Simulation summary

Within ωB97X-D3(BJ), the gas-phase silylation Ru(Me-amd)2(CO)2 + SiH2Cl2 → Ru(Me-amd)(SiHCl2)(CO)2 + HMe-amd (HMe-amd: N,N'-dimethylacetamidine, Me-amd: N,N'-dimethylacetamidinate) is found to have a reacting Ru-N bond length in reactant 1 of 2.09 Å, a Ru–N Mayer bond order in the first reactant (reacting bond) of 1.02, an atomic charge of Ru in the first reactant from Hirshfeld population analysis of 0.42 e, a length of the reacting H–Si bond in the second reactant of 1.47 Å and a Mayer bond order of the reacting H-Si bond in the second reactant of 0.94.
gas-phase protolytic ligand exchange between RuF5 and (CH3)2NNH2 forming Ru(CH3N(CH3)NH)F4 and HF was studied in ωB97X-D3(BJ) (remark: spin-contaminated; a ground state's spin is unsure), where its length of the newly formed Ru–N bond in the first product equals 1.84 Å, its Mayer's bond order for the new ruthenium-nitrogen bond in the first-listed product equals 1.12 and its partial atomic charge (Hirshfeld) on Ru in product 1 equals 0.76 e.
Within ωB97X-D3(BJ), the gas-phase reaction Ru(dmpd)2 + Si(NH2)4 → Ru(dmpd)(NH2) + Si(NH2)3(CH(C(CH2)(CH3))2) (second reactant: a molecular model of an amino group; surface modeled: silicon nitride; dmpd: 2,4-dimethylpentadienyl) is found to have a length of the newly formed Ru–N bond in the first product of 1.90 Å, a Mayer's bond order for the new ruthenium-nitrogen bond in the first-listed product of 0.91, a partial atomic charge (Hirshfeld) on Ru in product 1 of 0.39 e, an interatomic distance R(Si-C) of the newly created bond in the second product of 1.90 Å, a Mayer bond order between the newly bonded Si and C atoms in the second product of 0.94 and a Hirshfeld charge on Si in the second product of 0.45 e.